| Crystal | Symmetry | System | Functional | Remark | Change in net magnetic moment per vacancy [μB] |
|---|---|---|---|---|---|
| ErN2Nb | P63/mmc, No. 194 | neutral vacant N site (Vac_{N}) | r²SCAN | 4f moments left out | 1.01 |
| MnZrO3 | R3c | neutral O vacancy | r2SCAN+U | - | 0.00 |
| perovskite LaN3W | - | neutral vacant W site (Vac_{W}) | r²SCAN | - | 0.00 |
| orthorhombic perovskite CrLaO3 | - | neutral vacant La site (Vac_{La}) | r²SCAN | - | 0.21 |
| Cu2MgSSiTe3 | Cm, No. 8 | neutral vacant Te site (Vac_{Te}) | r2SCAN+rVV10 | - | 0.00 |
| La3N6Ta2 | I4/mmm, No. 139 | neutral vacant N site (Vac_{N}) | r²SCAN | - | 0.00 |
| Mn3Ni2O8 | R-3m, No. 166 | neutral vacant Ni site (Vac_{Ni}) | r2SCAN+U | - | 0.00 |
| Ba2GePd2 | Fdd2, No. 43 | neutral vacant Ba site (Vac_{Ba}) | r²SCAN | - | 0.00 |
| BaCoEr2O5 | Immm, No. 71 | neutral vacant O site (Vac_{O}) | r2SCAN+U | 4f moments left out | 0.00 |
| Pd4Sr2Zn5 | Fmmm, No. 69 | neutral vacant Zn site (Vac_{Zn}) | r²SCAN | - | 0.00 |
| zircon-type LuO4V | I41/amd, No. 141 | neutral vacant O site (Va_{O}) | r²SCAN | - | 0.00 |
| BiO4Ta | Pnna, No. 52 | neutral vacant O site (Vac_{O}) | r²SCAN | - | 0.00 |
| maricite-type NaNiO4P | - | neutral vacant O site (Vac_{O}) | r2SCAN+U | - | 0.00 |
| Sr2AsBr | R-3m | neutral Br vacancy | r2SCANh | - | 1 |
| α-O5V2 | - | neutral vacant vanadium site (Va_{V}) | r2SCAN+U | - | 1 |
| La5N4 | Immm, No. 71 | neutral vacant N site (Vac_{N}) | r²SCAN | - | 0.00 |